At the optB86b-vdW level, Mg$_2$Y$_3$Hf in P4/mmm (remark: doubtful: it includes the strain energy of another functional's geometry) shows an E$_{form}$ of 0.00 eV atom⁻¹.